First-principles data

crystal & space group & case & theory & remark & Fermi contact hyperfine coupling a$_{iso}$ of ¹⁷O [MHz] & ¹⁷O anisotropic hfi parameter (A∥ − a)/2 [MHz] & eQV_zz/h at the ¹⁷O nucleus [MHz] & site spin magnetisation (Voronoi-cell integration) [electrons] \\
\hline
HfO$_2$ & Pca2$_1$ & complex formed by a zirconium-on-hafnium substitution and a titanium-on-hafnium substitution, charge +1, spin 1/2, about C1 symmetry, nucleus: O with 1 Ti at 1.88 Å, 1 Hf at 2.22 Å and 1 Zr at 2.51 Å, 2.3 Å from the atom with the most spin & PBEsol on HSE06 geometries & a lower, rearranged state exists; the electron may be partly the host's own & -25.0 & -49.5 & -4.64 & 0.326 \\